## HfF₄(100) with a single HfF₄ unit added, reaction HfBr2* + F* + SiBr4(g) → HfBr3* + SiFBr3(g) at the added Hf atom (originally bonded to 6 F), cell area 1.52 nm²
ωB97M-V//r2SCAN+rVV10 results
remark: not checked against measurements
ΔE of ligand uptake: -0.25 eV

## (010) surface of YF₃, reaction YCl2* + F* + SiCl4(g) → YCl3* + SiFCl3(g) at a top Y atom (originally bonded to 8 F), cell area 1.66 nm²
ωB97M-V//r2SCAN+rVV10 results
remark: not checked against measurements
ΔE of ligand uptake: -0.42 eV

## β-ZrF4(100) with one added ZrF4 unit, reaction Zr(C2H5)* + F* + C2H6(g) → Zr(C2H5)2* + HF(g) at the added Zr atom (originally bonded to 6 F), 1.54 nm² cell
r2SCAN+rVV10 results
remark: not checked against measurements
ΔE of ligand uptake: 2.31 eV

## α-AlF₃(01-12), five-coordinated site, reaction Al(NMe3)* + NMe3(g) → Al(NMe3)2* at a top Al atom (originally bonded to 5 F), cell area 1.92 nm²
RPBE//r2SCAN+rVV10 results
remark: not checked against measurements; a state may be metastable
ΔE of ligand uptake: 0.77 eV

## F-terminated wurtzite ZnO(10-10) with 11.9 F/nm², reaction Zn* + F* + CH3OH(g) → Zn(OCH3)* + HF(g) at a top Zn atom (originally bonded to 4 F and 1 O), cell area 1.34 nm²
rev-vdW-DF2//r2SCAN+rVV10 results
remark: not checked against measurements; the surface is metastable, as it has a lower form
ΔE of ligand uptake: -0.09 eV

## clean (-111) facet of m-ZrO₂, reaction Zr(HCOO)3* + HCOOH(g) → Zr(HCOO)4* + H* (on O) at a top Zr atom (originally bonded to 6 O), cell area 1.33 nm²
rev-vdW-DF2//r2SCAN+rVV10 results
remark: not checked against measurements; a state may be metastable
ΔE of ligand uptake: -0.94 eV

## fluorinated anatase TiO2(101), with 10.3 F per nm², reaction Ti* + F* + SiCl4(g) → TiCl* + SiFCl3(g) at a top Ti atom (originally bonded to 4 O and 2 F), 1.16 nm² cell
HSE06-D3(BJ)//r2SCAN+rVV10 results
remark: not checked against measurements
ΔE of ligand uptake: -0.34 eV

## surface-fluorinated monoclinic ZrO₂(-111) (F coverage: 18.0 atoms/nm²), reaction Zr* + F* + CH3OH(g) → Zr(OCH3)* + HF(g) at a top Zr atom (originally bonded to already come out onto the surface, 6.4 Å from its site, and has 6 F), with surface reconstruction, 1.33 nm² surface cell
ωB97M-V//r2SCAN+rVV10 results
remark: not checked against measurements; includes a rearrangement of the surface; the surface has many rebuilt forms, and lower ones may exist; the surface is metastable, as it has a lower form
ΔE of ligand uptake: 0.02 eV

## (0001) surface of LaF₃, reaction La* + F* + Al(CH3)3(g) → La(CH3)* + AlF(CH3)2(g) at a top La atom (originally bonded to 9 F), cell area 1.33 nm²
rev-vdW-DF2//r2SCAN+rVV10 results
remark: not checked against measurements
ΔE of ligand uptake: 0.86 eV

## (10-14) surface of FeCl₂, reaction Fe* + CO(g) → Fe(CO)* at a top Fe atom (originally bonded to 5 Cl), cell area 1.50 nm²
RPBE//r2SCAN+rVV10 results
remark: not checked against measurements; another spin state is close in energy; its electronic state is in doubt
ΔE of ligand uptake: -0.23 eV

## F-terminated β-Ga₂O₃(010) (11.6 F/nm²), reaction Ga(SCH3)* + F* + CH3SH(g) → Ga(SCH3)2* + HF(g) at a top Ga atom (originally bonded to 3 F and 2 O), cell area 1.37 nm²
rev-vdW-DF2//r2SCAN+rVV10 results
remark: not checked against measurements; a state may be metastable; the surface is metastable, as it has a lower form
ΔE of ligand uptake: -0.21 eV

## fluorinated α-Al2O3(0001), with 15.3 F per nm², reaction Al* + F* + SiH4(g) → AlH* + SiH3F(g) at a top Al atom (originally bonded to 3 O and 3 F), 1.37 nm² cell
ωB97M-V//r2SCAN+rVV10 results
remark: not checked against measurements
ΔE of ligand uptake: 1.01 eV

## Cl-covered monoclinic HfO₂(-111), 9.2 Cl atoms/nm², reaction Hf(acac)2* + Cl* + Hacac(g) → Hf(acac)3* + HCl(g) at a top Hf atom (originally bonded to 4 O and 3 Cl), cell area 1.31 nm²
HSE06-D3(BJ)//r2SCAN+rVV10 results
remark: not checked against measurements; a state may be metastable; crowded by its periodic images; includes the strain of a crowded layer; may include a rearrangement of the surface
ΔE of ligand uptake: 0.22 eV

## (100) face of β-ZrF₄, reaction Zr(NH2)* + F* + NH3(g) → Zr(NH2)2* + HF(g) at a top Zr atom (originally bonded to 6 F), cell area 1.54 nm²
rev-vdW-DF2//r2SCAN+rVV10 results
remark: not checked against measurements; a state may be metastable
ΔE of ligand uptake: 0.90 eV

## (110) surface of MgF₂, reaction Mg* + F* + Sn(acac)2(g) → Mg(acac)* + SnF(acac)(g) at a top Mg atom (originally bonded to 5 F), cell area 1.58 nm²
HSE06-D3(BJ)//r2SCAN+rVV10 results
remark: not checked against measurements
ΔE of ligand uptake: -0.68 eV

## bare (100) facet of MgO, reaction Mg* + CH3COOH(g) → Mg(CH3COO)* + H* (on O) at a top Mg atom (originally bonded to 5 O), cell area 1.41 nm²
ωB97M-V//r2SCAN+rVV10 results
remark: not checked against measurements
ΔE of ligand uptake: -1.57 eV

## amorphous GaF₃ model, reaction Ga(acac)* + F* + Sn(acac)2(g) → Ga(acac)2* + SnF(acac)(g) at a top Ga atom (originally bonded to 5 F), cell area 1.39 nm²
HSE06-D3(BJ)//r2SCAN+rVV10 results
remark: not checked against measurements; a state may be metastable; one site of one small amorphous model
ΔE of ligand uptake: -0.39 eV

## (01-12) surface of InF₃, reaction In(HCOO)* + F* + HCOOH(g) → In(HCOO)2* + HF(g) at a top In atom (originally bonded to 6 F), cell area 1.17 nm²
RPBE//r2SCAN+rVV10 results
remark: not checked against measurements; a state may be metastable
ΔE of ligand uptake: 0.41 eV

## clean rutile SnO₂(110) surface, reaction Sn(Me2amd)* + H(Me2amd)(g) → Sn(Me2amd)2* + H* (on O) (Me2amd = N,N'-dimethylacetamidinate) at a top Sn atom (originally bonded to 5 O), cell area 1.29 nm²
HSE06-D3(BJ)//r2SCAN+rVV10 results
remark: not checked against measurements; a state may be metastable; sensitive to the slab's thickness
ΔE of ligand uptake: -0.48 eV

## amorphous AlOF model, reaction Al* + F* + H(Me2amd)(g) → Al(Me2amd)* + HF(g) (Me2amd = N,N'-dimethylacetamidinate) at a top Al atom (originally bonded to 4 F and 2 O), with surface reconstruction, 1.39 nm² surface cell
HSE06-D3(BJ)//r2SCAN+rVV10 results
remark: not checked against measurements; one site of one small amorphous model
ΔE of ligand uptake: -0.45 eV

## bare (111) facet of Cu₂O, reaction Cu* + Hhfac(g) → Cu(hfac)* + H* (on O) at a top Cu atom (originally bonded to 1 O), cell area 1.24 nm²
rev-vdW-DF2//r2SCAN+rVV10 results
remark: not checked against measurements
ΔE of ligand uptake: -1.22 eV

## adatom-bearing Mo(110), reaction Mo(acac)2* + Hacac(g) → Mo(acac)3* + 0.5 H2(g) at the added Mo atom (originally bonded to 4 Mo), cell area 1.75 nm²
r2SCAN+rVV10 results
remark: not checked against measurements; a state may be metastable
ΔE of ligand uptake: -2.16 eV

## CdF2(111), reaction Cd* + F* + HCl(g) → CdCl* + HF(g) at a top Cd atom (originally bonded to 7 F), 1.50 nm² cell
HSE06-D3(BJ)//r2SCAN+rVV10 results
remark: not checked against measurements
ΔE of ligand uptake: -0.91 eV

## Ni(111) with an adatom, reaction Ni(PF3)* + PF3(g) → Ni(PF3)2* at the added Ni atom (originally bonded to 3 Ni), 1.30 nm² cell
RPBE//r2SCAN+rVV10 results
remark: not checked against measurements; a state may be metastable
ΔE of ligand uptake: -0.77 eV

## (111) surface of SrF₂, reaction Sr* + F* + Hacnac(g) → Sr(acnac)* + HF(g) (acnac = 4-iminopent-2-en-2-olate) at a top Sr atom (originally bonded to 7 F), cell area 1.29 nm²
RPBE//r2SCAN+rVV10 results
remark: not checked against measurements
ΔE of ligand uptake: 1.47 eV

## (10-14) surface of NiCl₂, reaction Ni* + NMe3(g) → Ni(NMe3)* at a top Ni atom (originally bonded to 5 Cl), cell area 1.44 nm²
ωB97M-V//r2SCAN+rVV10 results
remark: not checked against measurements
ΔE of ligand uptake: -1.33 eV

## adatom-bearing Rh(111), reaction RhCl2* + CO(g) → RhCl2(CO)* at the added Rh atom (originally bonded to 3 Rh), cell area 1.55 nm²
rev-vdW-DF2//r2SCAN+rVV10 results
remark: not checked against measurements; a state may be metastable; its electronic state is in doubt; r2SCAN+rVV10's magnetism here may be an artefact
ΔE of ligand uptake: -1.79 eV

## ZnF₂(110) with a single ZnF₂ unit added, reaction Zn* + F* + Hhfac(g) → Zn(hfac)* + HF(g) at the added Zn atom (originally bonded to 5 F), cell area 1.65 nm²
r2SCAN+rVV10 results
remark: not checked against measurements
ΔE of ligand uptake: -0.97 eV

## (10-14) surface of CoCl₂, reaction Co* + Cl* + H(Me2amd)(g) → Co(Me2amd)* + HCl(g) (Me2amd = N,N'-dimethylacetamidinate) at a top Co atom (originally bonded to 5 Cl), cell area 1.49 nm²
RPBE//r2SCAN+rVV10 results
remark: not checked against measurements; another spin state is close in energy
ΔE of ligand uptake: 0.75 eV

## bixbyite-structure In₂O₃(111) fluorinated to 3.4 F per nm², reaction In(NMe2)* + F* + Ga(NMe2)3(g) → In(NMe2)2* + GaF(NMe2)2(g) at a top In atom (originally bonded to 3 O and 3 F), cell area 1.78 nm²
ωB97M-V//r2SCAN+rVV10 results
remark: not checked against measurements; a state may be metastable
ΔE of ligand uptake: 0.42 eV